Computed values

## amorphous ternary oxide containing gallium and zinc in a mole ratio of 1 to 1, Ga atom (neighbours O at 1.84, 1.87 and 1.98 Å; nearest metal Ga at 2.86 Å; 1.95 Å from the defect) with the most spin in its sphere at an O vacancy holding one H (charge 0; as H on metal; the missing O was bonded to 2 Ga and 1 Zn; nearest metals Ga at 1.6 Å, Ga at 2.0 Å, Zn at 2.2 Å, Ga at 3.3 Å and Ga at 3.5 Å)
HSE06 on r2SCAN geometries results
remark: a learned potential made the glass; it may ionize in a larger cell; this form is never the stable one in HSE06
net s spin on the atom (in its PAW sphere): 0.194 electrons
net p spin on the atom (in its PAW sphere): 0.120 electrons
net d spin on the atom (in its PAW sphere): 0.004 electrons

## a regular Si-Si bond with added 2 H near the interface of Si4O5N2 on Si(001), 1.0 Å into the Si from interface 1
HSE06 hybrid DFT results
remark: one site in one model
net spin moment (charge state +2): 0.00 μB

## thermal ALD of RhAl on Al/Rh-terminated RhAl(110) from Rh(acac)(CO)2, then Al(N(CH3)2)3, then H2, doses: 10 Pa for 2 s then 100 Pa for 10 s then 100 Pa for 10 s, with 5 s purges, acac: acetylacetonate
a mean-field microkinetic model on optB88-vdW//rev-vdW-DF2 (worse than guessing on published processes) results
remark: this model missed its lab check; the model has no sink for the precursor's carbon, so any that stays limits growth; saturation is unsure, as dense layers rebuild the surface; self-limited growth, with solid Al2O3 favoured; not yet steady
net Al growth per cycle (100 °C): 0.44 atoms/nm²
net Rh growth per cycle (100 °C): 0.44 atoms/nm²

## a single W adatom on Mo(110) with Sn in a quarter of its top layer
DFT (PBEsol) results
remark: not checked against measurements; the added element's arrangement is assumed
hopping diffusion barrier in the easiest direction: 2.059 eV
barrier for exchange with a surface atom: 2.160 eV

## Si(NH$_2$)(OH)$_2$-OSiH$_3$ + HF$_2$⁻ reaction in water (Si–O cleavage, silicon oxynitride cluster model), 3 additional explicit water molecules, 1 M etchant, associative mechanism
DLPNO-CCSD(T)/CBS//B3LYP-D4 plus ωB97M-V/SMD solvation results
remark: this method missed its lab check
Gibbs energy of the product complex relative to the separated reactants (25 °C): -18.1 kJ/mol

## wurtzite GaN with B on 16.7% of the cation sites, (0001) film at -1% biaxial strain, one quasi-random Ga40B8N48 cell
r2SCAN meta-GGA results
remark: the same calculation in r2SCAN+rVV10 missed its lab check
optical permittivity perpendicular to c: 5.27
optical permittivity along c: 5.61

## an isolated pair of neutral As and Te atoms, lowest electronic state found
scalar-relativistic r2SCAN results
remark: the basis may hold a barely bound electron too tightly
energy of the next electron configuration found above the lowest (0.4 Å apart): 0.97 eV

## freestanding (011)-oriented ZrO$_2$ thin film 8 cation layers thick, cut from the ferroelectric orthorhombic Pca2_1 phase, biaxially strained by +1.5%, positive and negative faces capped with OH⁻ and H⁺ respectively, 1 of each per 39 Å² cell, polar axis [001]
r2SCAN+rVV10 results
remark: not checked against measurements
mean bond length of O bound to 2 cations (at the polarization's negative face): 2.07 Å
mean Bader charge of O bound to 2 cations (at the polarization's negative face): -1.32 e
mean bond length of O bound to 3 cations (at the polarization's negative face): 2.14 Å
mean Bader charge of O bound to 3 cations (at the polarization's negative face): -1.32 e
mean bond length of OH bound to 2 cations (at the polarization's negative face): 2.23 Å
mean Bader charge of OH bound to 2 cations (at the polarization's negative face): -0.72 e

## La$_2$Si$_2$O$_7$ in the amorphous state, reaction La-O + H2O → La-OH + H-O of one molecule with one La-O bond, one representative site: d(La–O) = 2.64 Å, attacked La neighbors 8 O, leaving O neighbors 1 Si + 3 La, ∠La–O–X = 94°, 98°, 113° from this bond
r2SCAN+rVV10 results
remark: not checked against measurements; a learned potential made the glass; other bonds change too; the search is unsure in glasses with a metal
energy of the molecule beside the bond before it reacts (relative to the free gas and the empty glass): -0.96 eV

## Cu in Fm-3m, in compression along [110], other stresses relaxed
RPBE results
remark: past the first instability in r2SCAN
true compressive stress (at 20% compressive strain): 109.6 GPa
true compressive stress (at 22% compressive strain): 138.4 GPa
true compressive stress (at 24% compressive strain): 173.4 GPa
true compressive stress (at 26% compressive strain): 215.4 GPa
true compressive stress (at 28% compressive strain): 266.1 GPa
true compressive stress (at 30% compressive strain): 326.7 GPa

## fluorinated β-phase Ga$_2$O$_3$(010) with 11.6 F per square nanometre, reaction Ga* + 3 F* + 2 Sn(acac)2(g) → Ga vacancy + GaF(acac)2(g) + 2 SnF(acac)(g) at a top Ga atom (originally bonded to 3 F and 2 O), lateral cell area of 1.37 nm²
r2SCAN+rVV10 results
remark: this method missed its lab check on which materials etch; the surface is metastable, as it has a lower form
overall reaction energy per atom removed: 3.39 eV

## wurtzite AlN in P63mc, Mn on Al's site, charge +2, 2 unpaired electrons, no free-carrier scattering, 1e20 defects/cm³, averaged over directions
HSE06 (partly with r2SCAN force constants) + T-matrix and Boltzmann transport results
remark: the same calculation in r2SCAN missed its lab check on dopants that give free carriers; the defect's scattering is probably a little low; leaves out scattering by the defect's spin or reorientation
lattice thermal conductivity at 300 K (free paths limited by boundaries to 20 nm): 28.4 W/(m K)
lattice thermal conductivity at 300 K (free paths limited by boundaries to 100 nm): 60.5 W/(m K)
lattice thermal conductivity at 300 K (free paths limited by boundaries to 1000 nm): 114 W/(m K)